Computed values

Calculations on Sb substituting for Si (5-fold site) in LaRhSi3 (I4mm) (1 in 15) with DFT (PBEsol) (remark: doubtful: the average over energy may be far from the value at the Fermi level itself, and can even change the other way) yield a density of states within about 0.4 eV of the Fermi level of 0.345 states/eV per atom.

Calculations on an isolated sheet of Pb₂SnO₃ (P2₁/m, monoclinic) (thickness 1 layer) with HSE06@PBE yield a calculated smallest direct gap of 3.222 eV.

Calculations on ZrPtS₄ (P2/m, monoclinic) with HSE06@PBE yield a calculated band gap of 1.22 eV.

With HSE03, we obtain for an In dopant on a Zn site (In_Zn) in ordered Mg₀.₈Zn₀.₂O (R3̄m, rhombohedral) (site fraction 1/4) (remark: doubtful) a net spin moment of the cell of 0.500 μB and a largest spin moment on one atom of 0.066 μB.

Calculations on BiSb3SeTe5 (Cm) with r2SCAN+rVV10 (remark: doubtful: the gap is so narrow that the bands may be crossed or inverted) yield a calculated band gap of 0.11 eV.

Calculations on neutral H at an interstitial site (Hᵢ) in Ta₂TiC₃ (Immm, orthorhombic) (30 atoms per supercell) with vdW-DF yield a density of states within about 0.4 eV of the Fermi level of 0.294 states/eV per atom.

With HSE06@PBE, we obtain for a slab model of the (110) surface of InAs (≈11 Å thick, As → Sb substitution at the outermost As sites) a calculated smallest direct gap of 0.836 eV.

With DFT (PBEsol), we obtain for the (110) surface of B2 ScAg (Pm-3m) (12.0 Å film) a mean distance to the nearest neighbour of 2.859 Å, a distance between the film's outermost nuclei of 9.580 Å and a shortest distance between two atoms of 2.798 Å.

With hybrid DFT (HSE06), we obtain for ordered W₀.₅Mo₀.₅STe (P6̄m2, hexagonal) a calculated gap between filled and empty levels of 0.000 eV.

Calculations on the (010) surface of Na2Bi2S3Te (Cm) (10.4 Å film) with RPBE yield a calculated smallest direct gap of 1.013 eV.

With DFT (PBE), we obtain for Tl (P6₃/mmc, hexagonal) (ε_biaxial = -1%, strain plane (0001)) a density of states within about 0.4 eV of the Fermi level of 0.464 states/eV per atom.

With PBE+D3(BJ), we obtain for SnPtS₂Se₂ (C2/m, monoclinic) a bulk modulus of 38 GPa.